Calculated properties

1. asymmetrical tilt grain boundary Σ3 (771)/(113), rotation axis [1-10], in fcc Rh: PBEsol + Landauer transport (remark: the same calculation in r2SCAN missed its lab check) RA product 0.246 fΩ m², electron reflection coefficient R (mean), (771) side incidence 35.6 %, electron reflection coefficient R (mean), (113) side incidence 37.0 %, specific Landauer conductance (per unit area) 1.478 ×10¹⁵ S/m²
2. face-centred cubic Ir(111) / Cl / face-centred cubic Ir(111) stack with Cl at 12.1 × 10¹⁴ cm⁻², listed from the bottom up, close-packed rows parallel, the two leads twinned: r2SCAN + Landauer transport (remark: this method missed its lab check on sharp joins of pure metals; an idealized interface; tunneling, so only an order of magnitude) RA product 103 fΩ m², 1 − T̄ (T̄ = mean electron transmission probability) 99.5 %, specific Landauer conductance (per unit area) 0.009685 ×10¹⁵ S/m²
3. asymmetric 46.4° grain boundary (12 -11 5)/(16 -3 -5) (Σ29) in fcc Cu: r2SCAN + Landauer transport (remark: this method missed its lab check) RA product 0.180 fΩ m², electron reflection coefficient R (mean), (12 -11 5) side incidence 17.4 %, electron reflection coefficient R (mean), (16 -3 -5) side incidence 16.7 %, specific Landauer conductance (per unit area) 0.9458 ×10¹⁵ S/m²